BaB$_2$GeO$_6$ (space group R-3, no. 148)
functional: r²SCAN
frequency of the lowest Γ-point optical mode (negative values denote imaginary frequencies): 105.5 cm^-1
average lattice thermal conductivity at 300 K: 6.485 W/m-K
κ$_L$ perpendicular to c at 300 K: 8.074 W/m-K
lattice thermal conductivity in the c direction at 300 K: 3.308 W/m-K
direction-averaged lattice contribution to the thermal conductivity at 300 K with every element isotopically pure: 6.569 W/m-K

Ba$_3$SeTe$_2$ (space group Immm, no. 71)
functional: PET-MAD-S 1.6 (machine-learned potential)
frequency of the lowest Γ-point optical mode (negative values denote imaginary frequencies): 57.94 cm^-1